Calculated properties

manganese(II) fluorosulfate in #147 / r2SCAN+U+rVV10 / field gradient Vzz (Mn): -0.156 ×10²¹ V/m² / field gradient's asymmetry (Mn): 0.00 / quadrupole coupling size (Mn): 1.25 MHz / highest NQR line (Mn): 0.374 MHz / field gradient Vzz (S): 8.02 ×10²¹ V/m² / field gradient's asymmetry (S): 0.00
Mg-Zn-Al compound Mg2Zn3Al in #166 / DFT-r2SCAN / field gradient Vzz (Mg): 0.12 ×10²¹ V/m² / field gradient's asymmetry (Mg): 0.00 / quadrupole coupling size (Mg): 0.586 MHz / highest NQR line (Mg): 0.176 MHz / field gradient Vzz (Zn): -0.93 ×10²¹ V/m² / field gradient's asymmetry (Zn): 0.30
AuYBaTeSe2 in #63 / r2SCAN+rVV10 / field gradient Vzz (Te): -19.2 ×10²¹ V/m² / field gradient's asymmetry (Te): 0.02 / field gradient Vzz (Se): 18.7 ×10²¹ V/m² / field gradient's asymmetry (Se): 0.19
Sr-Pt-Zn compound Sr2PtZn in #11 / DFT-r2SCAN / field gradient Vzz (Zn): 6.76 ×10²¹ V/m² / field gradient's asymmetry (Zn): 0.72 / quadrupole coupling size (Zn): 19.9 MHz / highest NQR line (Zn): 5.53 MHz